Crystal, Space group, Case, Functional, Remark, Result
Sc3In2Al2N7, R-3m, -2% biaxial strain in the (0001) plane, PET-OMat-S (machine-learned potential), -, "energy relative to the unstrained cell 13.63 meV/atom; mean in-plane stress, positive in tension -10.24 GPa"
CuPt-ordered InAlP2, R3m, -2% biaxial strain in the (0001) plane, DFT (PBEsol), -, "energy relative to the unstrained cell 9.414 meV/atom; mean in-plane stress, positive in tension -3.360 GPa"
LaYMo2N6, Amm2, -0.75% biaxial strain in the (010) plane, DFT (r2SCAN), -, "energy relative to the unstrained cell 1.121 meV/atom; mean in-plane stress, positive in tension -1.664 GPa"
SrO2, Cmcm, +2.25% uniaxial strain along [001], TM, doubtful: it relaxed to a cell whose proportions differ from the given one's by over 8%, "energy relative to the unstrained cell 3.824 meV/atom; uniaxial stress, positive in tension 3.365 GPa"
Bi2WO6, Aea2, -1.5% uniaxial strain along [010], PET-MAD-S 1.6 (machine-learned potential), -, "energy relative to the unstrained cell 0.891 meV/atom; uniaxial stress, positive in tension -1.355 GPa"
CaSiTeO6, P-6c2, +3% uniaxial strain along [0001], DFT (r2SCAN), -, "energy relative to the unstrained cell 4.978 meV/atom; uniaxial stress, positive in tension 4.394 GPa"
Sr3Ag2Mg2P4, P-3m1, -1% biaxial strain in the (10-10) plane, PET-OMAD-S (machine-learned potential), -, "energy relative to the unstrained cell 1.630 meV/atom; mean in-plane stress, positive in tension -1.169 GPa"
Sc4SbTe4, C2/m, "-3% uniaxial strain along [001], other dimensions held", PET-MAD-S 1.6 (machine-learned potential), -, "energy relative to the unstrained cell 6.710 meV/atom; uniaxial stress, positive in tension -2.608 GPa"
Cu3TaS3Te, R3m, +3.38% shear strain between [0001] and [1-100], DFT (PBEsol), -, energy relative to the unstrained cell 2.673 meV/atom; shear stress 1.195 GPa
A15-type V3Ge, -, -1% uniaxial strain along [001], PET-OMAD-S (machine-learned potential), -, "energy relative to the unstrained cell 0.845 meV/atom; uniaxial stress, positive in tension -2.139 GPa"
chalcopyrite ZnGeSb2, I-42d, +3% biaxial strain in the (001) plane, DFT (PBEsol), -, "energy relative to the unstrained cell 11.62 meV/atom; mean in-plane stress, positive in tension 2.123 GPa"
InAlPAs, R3m, "+3% biaxial strain in the (0001) plane, other dimensions held", PBEsol+D3(BJ), -, "energy relative to the unstrained cell 22.30 meV/atom; mean in-plane stress, positive in tension 4.765 GPa"
KHS, P2_1/m, -2.4% biaxial strain in the (001) plane, BEEF-vdW, -, "energy relative to the unstrained cell 3.837 meV/atom; mean in-plane stress, positive in tension -0.979 GPa"
Hf2S, P63/mmc, -1.2% uniaxial strain along [11-20], optPBE-vdW, -, "energy relative to the unstrained cell 1.380 meV/atom; uniaxial stress, positive in tension -1.834 GPa"
Rh2Ni2Mg3In, Fmmm, +1.5% biaxial strain in the (100) plane, PET-MAD-S 1.6 (machine-learned potential), -, "energy relative to the unstrained cell 3.433 meV/atom; mean in-plane stress, positive in tension 2.479 GPa"
K3ZnF6, P-1, -1.5% biaxial strain in the (001) plane, hybrid DFT (HSE06), -, "energy relative to the unstrained cell 0.949 meV/atom; mean in-plane stress, positive in tension -0.626 GPa"
GaAl2N3, I4/mmm, -2.4% biaxial strain in the (001) plane, DFT (PBEsol), -, "energy relative to the unstrained cell 15.55 meV/atom; mean in-plane stress, positive in tension -12.49 GPa"
K2Li2PtO4, C2/m, +0.5% uniaxial strain along [001], DFT (PBEsol), -, "energy relative to the unstrained cell 0.082 meV/atom; uniaxial stress, positive in tension 0.441 GPa"
AgAlS2, R-3m, "-3.6% uniaxial strain along [1-100], other dimensions held", DFT (r2SCAN), -, "energy relative to the unstrained cell 10.54 meV/atom; uniaxial stress, positive in tension -4.872 GPa"
Ca3SeC3, P-6m2, "+2% biaxial strain in the (0001) plane, other dimensions held", DFT (PBEsol), -, "energy relative to the unstrained cell 7.425 meV/atom; mean in-plane stress, positive in tension 3.254 GPa"
Ag3SbO4, P-43n, +1% uniaxial strain along [110], PET-OMat-S (machine-learned potential), -, "energy relative to the unstrained cell -0.022 meV/atom; uniaxial stress, positive in tension 0.178 GPa"
ordered Cd0.6Hg0.4Se, R3m, "+1% biaxial strain in the (10-10) plane, other dimensions held", PBEsol+D3(BJ), -, "energy relative to the unstrained cell 2.206 meV/atom; mean in-plane stress, positive in tension 1.195 GPa"
hcp Al, -, -0.8% uniaxial strain along [0001], SevenNet-0 (machine-learned potential), -, "energy relative to the unstrained cell 0.167 meV/atom; uniaxial stress, positive in tension -0.408 GPa"
2H-WSe2, P6_3/mmc, +6.75% shear strain between [1-100] and [11-20], DFT (LDA), -, energy relative to the unstrained cell 23.52 meV/atom; shear stress 5.645 GPa
NbO, Pm-3m, "+1% uniaxial strain along [111], other dimensions held", PET-OMat-S (machine-learned potential), -, "energy relative to the unstrained cell 1.514 meV/atom; uniaxial stress, positive in tension 3.671 GPa"
RbHS, Cmcm, "+2% biaxial strain in the (001) plane, other dimensions held", SevenNet-l3i5 (machine-learned potential), -, "energy relative to the unstrained cell 1.762 meV/atom; mean in-plane stress, positive in tension 0.480 GPa"
GeSi5, P3m1, -0.75% biaxial strain in the (0001) plane, DFT (r2SCAN), -, "energy relative to the unstrained cell 1.681 meV/atom; mean in-plane stress, positive in tension -1.737 GPa"
Cu3Au-type NbIr3, -, +1% uniaxial strain along [111], PET-OMAD-S (machine-learned potential), -, "energy relative to the unstrained cell 2.483 meV/atom; uniaxial stress, positive in tension 5.468 GPa"
Li3Tl2Br5, C2/m, +1% biaxial strain in the (001) plane, MACE-MPA-0 (machine-learned potential), -, "energy relative to the unstrained cell 0.610 meV/atom; mean in-plane stress, positive in tension 0.331 GPa"
Sr2CaO3, P-3m1, "+1% biaxial strain in the (0001) plane, other dimensions held", DFT (PBEsol), -, "energy relative to the unstrained cell 2.018 meV/atom; mean in-plane stress, positive in tension 2.274 GPa"
beta-MoSi2, P6_222, +3.6% shear strain between [1-100] and [0001], AM05, -, energy relative to the unstrained cell 8.042 meV/atom; shear stress 5.421 GPa
Na2AgCl3, Immm, -1% biaxial strain in the (001) plane, PET-OMat-S+D3(BJ) (machine-learned potential), -, "energy relative to the unstrained cell 0.721 meV/atom; mean in-plane stress, positive in tension -0.541 GPa"